{"formula": "rhombohedral PdAuBi6", "sg": "R-3", "case": "neutral Au vacancy, cell size N_atoms = 32", "xc": "DFT (r2SCAN)", "mean outward relaxation of the nearest neighbours around the defect [Å]": -0.125, "max. displacement of host atoms [Å]": 0.328}